At the PBEsol on r2SCAN geometries level, interstitial Ge in amorphous SiOCN containing 11% H (cell average, taking the minimum-energy configuration from each cell) (remark: not checked against measurements; the glass is a bond-switching model) shows an E(+2/0) - E_VBM of 1.11 eV.

At the r2SCAN with HSE06 band edges level, Ti-site Er (Er_Ti) in rhombohedral BaTiO3 (space group R3m) (remark: the host's gap is unsure; the carriers probably lie mostly on the host's atoms; this method missed its lab check; 4f levels left out) shows an E(+1/-1) - E_VBM of 0.49 eV and an E_CBM - E(+1/-1) of 3.47 eV.

According to DD-RSH-CAM, Ru on Ga's site in GaAlSb2 (space group P-4m2) (an ordered alloy) (remark: spin-orbit coupling matters here, and is left out; less sure for a partly filled d or f shell; a charge may not be stable) has an E(-1/-2) - E_VBM of 0.97 eV and an E_CBM - E(-1/-2) of 0.20 eV.

According to HSE, S on O's site in ZrSiO4 (space group I41/amd) (remark: the host's gap may be too narrow) has an E(+4/+2) - E_VBM of 1.46 eV, an E_CBM - E(+4/+2) of 5.00 eV, an E(+2/0) - E_VBM of 1.78 eV and an E_CBM - E(+2/0) of 4.68 eV.

At the DD-RSH-CAM level, Al-site Cu (Cu_Al) in ordered In0.25Al0.75As (space group P-43m) (alloy with an ordered atomic arrangement) (remark: less sure for a partly filled d or f shell; this method missed its lab check) shows an E(0/-1) - E_VBM of 0.26 eV, an E_CBM - E(0/-1) of 2.00 eV, an E(-1/-2) - E_VBM of 1.42 eV and an E_CBM - E(-1/-2) of 0.84 eV.

At the DD-RSH-CAM level, Pt at an interstitial site (Pt_i) in ordered GeSe0.25S0.75 (space group P-1) (alloy with an ordered atomic arrangement) (remark: a lower state may be missing; spin-orbit coupling matters here, and is left out; less sure for a partly filled d or f shell; this method missed its lab check) shows an E(+2/0) - E_VBM of 0.44 eV and an E_CBM - E(+2/0) of 1.13 eV.

At the DD-r2SCAN level, C-site B adjacent to C-site S (B_C–S_C) in 4H-SiC (global-minimum configuration found for each charge state) (remark: not checked against measurements) shows an E(0/-1) - E_VBM of 3.19 eV, a rate of change with pressure of E_T − E_V for the (0/-1) level of 7 meV/GPa and a rate of change with pressure of E_C − E_T for the (0/-1) level of -4 meV/GPa.

According to HSE, an adjacent Nb-on-W and C-on-Se substitution pair in suspended monolayer 2H-WSe2 (remark: such values missed their lab check) has an E(-1/-2) - E_VBM of 2.21 eV, an E_CBM - E(-1/-2) of -0.14 eV and an ε(-1/-2) − E_vac of -3.26 eV.

At the HSE level, O-site As (As_O) in rhombohedral YOF (space group R-3m) (remark: an unsure finite-size correction; the carriers may be the host's own; a charge may not be stable; the host's gap may be too narrow; not checked against measurements) shows an E(+7/+5) - E_VBM of 1.15 eV and an E_CBM - E(+7/+5) of 5.48 eV.

According to HSE, As-site N adjacent to H at an interstitial site (N_As–H_i) in GaAs (total spin moment of 1 μB in the 0 charge state and 0 μB in the -1 charge state, with a metastable structure in the -1 charge state) has an E(0/-1) - E_VBM of 1.35 eV and an E_CBM - E(0/-1) of 0.01 eV.

According to HSE, Al-site Nb (Nb_Al) in cubic AlP (remark: less sure for a partly filled d or f shell) has an E(+2/+1) - E_VBM of 0.33 eV, an E_CBM - E(+2/+1) of 1.95 eV, an E(+1/0) - E_VBM of 1.00 eV and an E_CBM - E(+1/0) of 1.28 eV.

According to DD-r2SCAN, Si-site Tc (Tc_Si) in beta-Si3N4 (space group P6_3/m) (total magnetization (μB): 0 for q = -1, 1 for q = -2) has an E(-1/-2) - E_VBM of 5.23 eV and an E_CBM - E(-1/-2) of 1.72 eV.

According to r2SCAN+rVV10 on r2SCAN geometries, a-SiOₓ, x = 1.5, with a single Ti interstitial (cell average, taking the minimum-energy configuration from each cell) (remark: not checked against measurements; the glass is a bond-switching model; inside a band) has an E(+3/+2) - E_VBM of -1.29 eV.

At the DD-r2SCAN level, Sb on Zn's site in ZnTe (space group F-43m) (in its lowest form at each charge) (remark: not checked against measurements) shows an E(+2/+1) - E_VBM of 0.18 eV, a rate of change with pressure of E_T − E_V for the (+2/+1) level of -14 meV/GPa and a rate of change with pressure of E_C − E_T for the (+2/+1) level of 119 meV/GPa.

At the dielectric-dependent range-separated hybrid r2SCAN level, O2 on Te's site in free-standing monolayer 2H-MoTe2 (remark: a charge is only barely stable; such values missed their lab check) shows an E(+1/0) - E_VBM of 0.10 eV, an E_CBM - E(+1/0) of 1.80 eV and an ε(+1/0) − E_vac of -5.30 eV.

According to r2SCAN+rVV10 with HSE06 band edges + a hydrogenic model with r2SCAN's band mass, Gd on Hf's site in 1T-HfS2 (space group P-3m1) (remark: this method missed its lab check; 4f levels left out) has an E(0/-1) - E_VBM of 0.03 eV and an E_CBM - E(0/-1) of 1.82 eV.

At the DD-r2SCAN level, B-site Ni (Ni_B) in BN (space group F-43m) (total magnetization (μB): 3 for q = 0, 2 for q = -1) shows an E(0/-1) - E_VBM of 3.00 eV and an E_CBM - E(0/-1) of 3.68 eV.

At the DD-RSH-CAM level, interstitial C in InAlP2 (space group P-4m2) (remark: a lower state may be missing; a charge may not be stable; this method missed its lab check) shows an E(+2/+1) - E_VBM of 0.20 eV, an E_CBM - E(+2/+1) of 2.17 eV, an E(-1/-2) - E_VBM of 2.34 eV and an E_CBM - E(-1/-2) of 0.04 eV.

According to DD-r2SCAN, S on N's site next to Ti on Al's site in wurtzite AlN (space group P63mc) (in its lowest form at each charge) (remark: not checked against measurements) has an E(+1/0) - E_VBM of 4.50 eV, a rate of change with pressure of E_T − E_V for the (+1/0) level of 10 meV/GPa and a rate of change with pressure of E_C − E_T for the (+1/0) level of 34 meV/GPa.

According to DD-r2SCAN, a Te substitutional adjacent to C at an interstitial site (Te_Si–C_i) in Si (total magnetization (μB): 0 for q = +2, 1 for q = +1) has an E(+2/+1) - E_VBM of 0.27 eV and an E_CBM - E(+2/+1) of 0.87 eV.

At the HISS level, Si-site Sb (Sb_Si) in sinoite (Si2N2O) (total magnetization (μB): 1 for q = 0, 0 for q = -1) (remark: this method missed its lab check) shows an E(0/-1) - E_VBM of 3.86 eV and an E_CBM - E(0/-1) of 3.57 eV.

At the G₀W₀@r2SCAN + r2SCAN relaxation energies level, Ce on Pb's site in tetragonal PbTiO3 (space group P4mm) (remark: less sure for a partly filled d or f shell; the host's gap is unsure; a doubtful quasiparticle; not converged with the cell's size; not checked against measurements) shows an E(+2/+1) - E_VBM of 1.26 eV.

According to DD-r2SCAN, Sn on Si's site next to interstitial H in α-quartz SiO2 (space group P3221) (in its lowest form at each charge) (remark: not checked against measurements) has an E(+1/0) - E_VBM of 6.03 eV, a rate of change with pressure of E_T − E_V for the (+1/0) level of 147 meV/GPa and a rate of change with pressure of E_C − E_T for the (+1/0) level of -18 meV/GPa.

According to DD-r2SCAN, B-site Si adjacent to B-site Si (Si_B–Si_B) in zincblende BAs (global-minimum configuration found for each charge state) (remark: the pair may not be bound; not checked against measurements) has an E(+2/+1) - E_VBM of 1.39 eV, a rate of change with pressure of E_T − E_V for the (+2/+1) level of -9 meV/GPa and a rate of change with pressure of E_C − E_T for the (+2/+1) level of 2 meV/GPa.

According to HSE06 on r2SCAN geometries, an excess Mo atom in non-crystalline Ta3N5 (cell average, taking the minimum-energy configuration from each cell) (remark: not checked against measurements; a learned potential made the glass) has an E(+6/+5) - E_VBM of 1.42 eV, an E(+5/+4) - E_VBM of 1.56 eV, an E(+4/+3) - E_VBM of 1.63 eV and an E(+3/+2) - E_VBM of 1.80 eV.

According to HISS, O-site N (N_O) in HfO2 (space group Pca2_1) (3-fold Hf-coordinated O site, mean distance 2.10 Å, total magnetic moment 1 μB for q = +2 and 0 μB for q = +1, metastable configuration for q = +1) (remark: this method missed its lab check) has an E(+2/+1) - E_VBM of 2.73 eV and an E_CBM - E(+2/+1) of 4.24 eV.

According to HSE, Ga-site Cd adjacent to Ga-site Mg (Cd_Ga–Mg_Ga) in GaN (total magnetization (μB): 1 for q = -1, 0 for q = -2) (remark: the pair isn't bound at some charges) has an E(-1/-2) - E_VBM of 1.13 eV and an E_CBM - E(-1/-2) of 2.08 eV.

According to HISS, a vacancy of S in 2H-MoS2 (space group P63/mmc) (net spin 0 μB at charge 0 and 1 μB at charge -1) (remark: may be a broken-symmetry spin state; this method missed its lab check) has an E(0/-1) - E_VBM of 0.53 eV and an E_CBM - E(0/-1) of 0.80 eV.

At the r²SCAN level, an excess Ni atom in non-crystalline TiSi2O6 (cell average, taking the minimum-energy configuration from each cell) (remark: not checked against measurements; a learned potential made the glass; an electronic state is unsure) shows an E(+1/0) - E_VBM of 2.84 eV.

At the r2SCAN+rVV10+SOC level, Mg-for-Mo substitution in a freestanding 2H-phase MoSe2 monolayer (remark: such values missed their lab check) shows an E(+1/0) - E_VBM of -0.13 eV, an E_CBM - E(+1/0) of 1.59 eV, an ε(+1/0) − E_vac of -5.61 eV, an E(0/-1) - E_VBM of 0.61 eV, an E_CBM - E(0/-1) of 0.85 eV and an ε(0/-1) − E_vac of -4.87 eV.

According to r2SCAN+rVV10 with HSE06 band edges, Zn-site Ir (Ir_Zn) in ordered Mg0.5Zn0.5Se (space group P-4m2) (alloy with an ordered atomic arrangement) (remark: spin-orbit coupling matters here, and is left out; less sure for a partly filled d or f shell; the host's gap may be too narrow) has an E(+2/+1) - E_VBM of 0.39 eV, an E_CBM - E(+2/+1) of 2.55 eV, an E(+1/0) - E_VBM of 1.06 eV, an E_CBM - E(+1/0) of 1.88 eV, an E(0/-1) - E_VBM of 2.39 eV and an E_CBM - E(0/-1) of 0.55 eV.

At the HSE level, the O self-interstitial (O_i) in tetragonal rutile SnO2 (total magnetization (μB): 1 for q = +1, 0 for q = 0) shows an E(+1/0) - E_VBM of 0.92 eV and an E_CBM - E(+1/0) of 1.94 eV.